First-principles data

At the DFT-LDA level, the Be-Ru compound Be$_2$Ru (P6$_3$/mmc, hexagonal) shows a V/N of 9 Å^3/atom.
According to GGA-PBEsol, BiTaO4 (Cm) has a frequency of the lowest Γ-point optical mode (negative values denote imaginary frequencies) of 84.75 cm⁻¹, a ⟨ε$_∞$⟩ of 5.313 and an orientationally averaged refractive index in the long-wavelength limit of 2.305.
At the r2SCAN+rVV10 level, Ti$_3$S$_2$Te$_4$ (P3m1, trigonal) (remark: without LO-TO splitting) shows a top zone-centre optical mode of 336 cm⁻¹.
At the GGA-PBEsol level, CuIn$_2$AsSe$_2$ (I$\bar{4}$m2, tetragonal) ((001)-plane biaxial strain: -3%) shows a strain energy of 10.36 meV per atom and an average in-plane stress (tensile positive) of -2.199 GPa.